Simulation summary

| crystal | space group | functional | result |
|---|---|---|---|
| dibarium titanate (Ba₂TiO₄) | P2₁/c, monoclinic | GW (G0W0 from r2SCAN) | computed least direct gap 6.52 eV; quasiparticle weight at valence top 0.76; quasiparticle weight at conduction bottom 0.83; computed band gap with spin-orbit coupling 6.41 eV; computed least direct gap with spin-orbit coupling 6.52 eV |
| Mo₂WTe₆ | P3m1, trigonal | HSE06 | computed least direct gap 1.31 eV; computed band gap with spin-orbit coupling 0.87 eV; computed least direct gap with spin-orbit coupling 0.93 eV |